(101̄0) hexagonal Sc₆RhAs₂ surface in P6̄2m, thickness t = 6.3 Å by r2SCAN meta-GGA -> work function 3.1 eV